amorphous In-Ga mixed oxide with a molar In-to-Ga ratio of 2:1, O atom (bonded to 3 Ga; 2.76 Å from the defect) at an O vacancy holding one H (charge +1; as H on metal; the missing O was bonded to 2 In and 2 Ga; nearest metals Ga at 1.8 Å, Ga at 2.6 Å, In at 2.7 Å, Ga at 3.5 Å and Ga at 3.5 Å)
functional: r²SCAN
remark: not checked against measurements; a learned potential made the glass; includes a lasting rearrangement of the glass; without the cell's charged background, about 0.2 eV higher per unit of positive charge; with the core hole its sign may differ
initial-state O 1s binding-energy shift (relative to its element's mean in the defect-free film): 0.37 eV
initial-state O 1s binding-energy shift (relative to the same atom without the defect): -0.05 eV

amorphous In-Ga mixed oxide with a molar In-to-Ga ratio of 1:1, O atom (bonded to 2 In and 1 Ga; 3.47 Å from the defect) at interstitial H (charge +1; as a hydroxyl; nearest metals In at 2.5 Å, Ga at 2.5 Å, Ga at 2.7 Å, Ga at 3.1 Å and Ga at 3.1 Å)
functional: r²SCAN
remark: not checked against measurements; a learned potential made the glass; includes a lasting rearrangement of the glass; without the cell's charged background, about 0.2 eV higher per unit of positive charge; with the core hole its sign may differ
initial-state O 1s binding-energy shift (relative to its element's mean in the defect-free film): 0.47 eV
initial-state O 1s binding-energy shift (relative to the same atom without the defect): 0.43 eV